1. tetragonal MgNiPdF₆ (P4₂nm), at 300 K: r2SCAN+U lattice contribution to the thermal conductivity parallel to a 7.5 W/m-K, b-direction phonon thermal conductivity kph 7.5 W/m-K, lattice thermal conductivity along [001] 8.8 W/m-K
2. orthorhombic bismuth tantalate, at 600 K: r²SCAN lattice contribution to the thermal conductivity parallel to a 2.5 W/m-K, b-direction phonon thermal conductivity kph 2.0 W/m-K, lattice thermal conductivity along [001] 1.8 W/m-K
3. hexagonal La₃AgSiSe₇ (P6₃), at 300 K: r²SCAN lattice contribution to the thermal conductivity parallel to a 1.2 W/m-K, b-direction phonon thermal conductivity kph 1.2 W/m-K, lattice thermal conductivity along [001] 2.0 W/m-K
4. trigonal Ba₃Mg₂Cu₂P₄ (P3̄m1), at 300 K: r²SCAN lattice contribution to the thermal conductivity parallel to a 2.8 W/m-K, b-direction phonon thermal conductivity kph 2.8 W/m-K, lattice thermal conductivity along [001] 2.2 W/m-K
5. MoO3 (Pna21), at 300 K: r²SCAN lattice contribution to the thermal conductivity parallel to a 3.9 W/m-K, b-direction phonon thermal conductivity kph 3.8 W/m-K, lattice thermal conductivity along [001] 6.7 W/m-K
6. cubic PdIn₆Ga₂O₈ (Fm3̄m), at 600 K: r²SCAN lattice contribution to the thermal conductivity 5.5 W/m-K, isotopically pure lattice thermal conductivity 5.5 W/m-K, lattice contribution to the thermal conductivity with 100 nm grains 3.4 W/m-K, thermal diffusivity α (lattice only) 2.0 mm²/s, ρc_v 2.67 MJ/(m³ K), anharmonic phonon linewidth as a percentage of phonon frequency (weighted by heat capacity) 4.7
7. orthorhombic BaAu₂SnS₄ (C222₁), at 600 K: r2SCAN+rVV10 lattice contribution to the thermal conductivity parallel to a 1.0 W/m-K, b-direction phonon thermal conductivity kph 0.45 W/m-K, lattice thermal conductivity along [001] 0.48 W/m-K
8. monoclinic BaGa₂As₂ (P2₁/c), at 600 K: r2SCAN+rVV10 lattice contribution to the thermal conductivity parallel to a 1.1 W/m-K, b-direction phonon thermal conductivity kph 1.2 W/m-K, lattice thermal conductivity along [001] 1.5 W/m-K